Computed values

Ta3CN2 (No. 187) by DFT (PBEsol) => average DOS within approximately ±0.4 eV of the Fermi level 0.380 states/eV per atom
PtNi2Cu3 (No. 8), (010) facet, thickness t = 5.2 Å by DFT (r2SCAN) => average DOS within approximately ±0.2 eV of the Fermi level 0.642 states/eV per atom, spin polarisation near the Fermi level -46.78 %, largest on-site spin moment 0.994 μ_B